DFT results

Within HSE, Al5AsO9 [Cmc21] is found to have a calculated band gap of 5.96 eV.
Within r²SCAN, HgPd2H2 [I4/mmm, No. 139] is found to have a calculated band gap of 0.00 eV.
HgCu2Ba2 [R-3m, No. 166] was studied in r²SCAN, where its calculated band gap equals 0.00 eV.
Lu2CaPo4 [Imma, No. 74] was studied in HSE, where its calculated band gap equals 1.01 eV.
Li2MgHfS4 [I-4] was studied in HSE, where its calculated band gap equals 4.51 eV.
Sr4Se3S [R-3m, No. 166] was studied in HSE, where its calculated band gap equals 3.09 eV.
Within r²SCAN, Li2IBr [I-42d] is found to have a calculated band gap of 5.05 eV.
Within HSE, YGeTe3 [R-3, No. 148] is found to have a calculated band gap of 1.41 eV.
Within HSE, HgCuSeCl [Pbam, No. 55] is found to have a calculated band gap of 1.57 eV.
Cu3TaPdTe4 [Cm] was studied in HSE, where its calculated band gap equals 0.08 eV.
Within r²SCAN, FeNiPtGe [Pmmm] is found to have a calculated band gap of 0.00 eV.
Pb2TeO5 [C2/c] was studied in HSE, where its calculated band gap equals 3.37 eV.
Within r²SCAN, TaPmO4 [P2_1/c, No. 14] (remark: 4f levels left out) is found to have a calculated band gap of 4.17 eV.
KH2ClF6 [C2/m, No. 12] was studied in HSE, where its calculated band gap equals 5.92 eV.
Mg26Ba3P6 [P4/mmm, No. 123] was studied in r²SCAN, where its calculated band gap equals 0.00 eV.
thallium dilead pentabromide (TlPb2Br5) [I4/mcm, No. 140] was studied in HSE06+D3, where its calculated band gap equals 3.79 eV.
Within HSE, Mg5CaP4 [P-3m1, No. 164] is found to have a calculated band gap of 1.95 eV.
Within HSE, Hf2PbO5 [Amm2, No. 38] is found to have a calculated band gap of 3.65 eV.
TaLiN2 [I4_1/amd, No. 141] was studied in HSE, where its calculated band gap equals 0.82 eV.
Within r2SCAN+rVV10, Na3Li2Bi4 [I4/mmm] is found to have a calculated band gap of 0.00 eV.
Within r2SCAN+rVV10, Bi2Pb5Hg [Pmmm, No. 47] is found to have a calculated band gap of 0.00 eV.
GST (Ge2Sb2Te5) [P3m1, No. 156] was studied in HSE, where its calculated band gap equals 0.32 eV. In experiments on Ge2Sb2Te5 (amorphous), the optical gap is 0.7 eV (Tauc gap, r = 2, approximate, Tauc plot).
Ir2FeNb [P4/mmm, No. 123] was studied in r²SCAN, where its calculated band gap equals 0.00 eV.
Within HSE, SrAs2O6 [P-31m] is found to have a calculated band gap of 5.73 eV.